Computed values

PBE0-D3(BJ)/SMD//B3LYP-D4 predicts that Si-Si scission by F⁻(aq) (Si model cluster: Si(OH)₃-SiH(SiH₃)₂) (plus 3 explicit H2O, etchant conc. 1 M, proceeding associatively) (remark: this method missed its lab check; the change with temperature is unreliable) has a log₁₀(k_TST/s⁻¹) per bond (80 °C, [etchant] = 1 M) of 4.5.
r2SCAN-D4/SMD//B3LYP-D4 predicts that Si-Ge bond breaking by OH⁻(aq) in SiGe modeled as a Si(OH)₃-Ge(SiH₃)₃ cluster (plus 3 explicit H2O, etchant conc. 1 M, proceeding associatively) (remark: this method missed its lab check; the change with temperature is unreliable; ωB97M-V's barriers for Ge and SiGe are far above those from measured etch rates) has a log₁₀(k_TST/s⁻¹) per bond (80 °C, [etchant] = 1 M) of 3.9.
ωB97M-V/C-PCM//B3LYP-D4 predicts that the aqueous cleavage of the Si-Si bond of SiH2(SiH3)-SiH3 (a cluster model of silicon) by F⁻ (6 further explicit waters, etchant at 1 mol/L, associative path) (remark: this method missed its lab check; the change with temperature is unreliable) has a log₁₀(k_TST/s⁻¹) per bond (80 °C, [etchant] = 1 M) of -2.9.
r2SCAN-D4/SMD//B3LYP-D4 predicts that the reaction in water in which H₂O₂ oxidizes the Si–H bond of Si(SiH₃)₂(OH)–H (a molecular model of silicon) (3 extra explicit H2O, [etchant] = 1 M, multistep oxidation pathway) (remark: this method missed its lab check) has a log₁₀(k_TST/s⁻¹) per bond (25 °C, [etchant] = 1 M) of 0.3.
PBE0-D3(BJ)/SMD//B3LYP-D4 gives the aqueous cleavage of the Si-C bond of SiF3-CH=CH2 (a cluster model of a low-k film, as made or after a plasma) by water (3 further explicit waters, in pure water, associative path) (remark: this method missed its lab check; the change with temperature is unreliable) a per-bond log10 TST rate (rate in s⁻¹) in water alone at T = 80 °C of -4.7 and a per-bond log10 TST rate (rate in s⁻¹) in water alone at T = 160 °C of -3.0.
ωB97M-V/C-PCM//B3LYP-D4 predicts that the aqueous cleavage of the Si-O bond of SiH(SiH3)2-OH (a cluster model of silicon) by F⁻ (3 further explicit waters, etchant at 1 mol/L, associative path) (remark: this method missed its lab check; the change with temperature is unreliable; rough, as its top isn't a saddle) has a log₁₀(k_TST/s⁻¹) per bond (80 °C, [etchant] = 1 M) of -1.6.
ωB97M-V/C-PCM//B3LYP-D4 gives the aqueous cleavage of the Si-Ge bond of SiH2-Ge on an edge of a ten-atom cage cut from silicon and capped with H, as on a (100) face, with Si elsewhere (a cluster model of SiGe) by water (+3 explicit H2O, pure H2O, direct, no adduct) (remark: this method missed its lab check; the change with temperature is unreliable; ωB97M-V's barriers for Ge and SiGe are far above those from measured etch rates) a per-bond log10 TST rate (rate in s⁻¹) in water alone at T = 80 °C of -5.0 and a per-bond log10 TST rate (rate in s⁻¹) in water alone at T = 160 °C of -3.2.
PBE0-D3(BJ)/SMD//B3LYP-D4 gives the aqueous reaction of water with the SiO₂ model cluster SiF₃-OSiH₃ that breaks the Si–O bond (in water alone, 1 additional explicit solvent water, associative mechanism) (remark: this method missed its lab check; the change with temperature is unreliable) a per-bond log10 TST rate (rate in s⁻¹) in water alone at T = 80 °C of 3.8 and a per-bond log10 TST rate (rate in s⁻¹) in water alone at T = 160 °C of 4.0.